| Compound | Symmetry | Method | Remark | Electronic density of states near the Fermi level (within about 0.2 eV) [states/eV per atom] | Electron spin polarization in an energy window around EF [%] | Maximum site-projected spin moment [Bohr magnetons] |
|---|---|---|---|---|---|---|
| Cr2NbTe6 | P-31m | SCAN+rVV10 | not the ground state | 0.359 | 17.66 | 3.019 |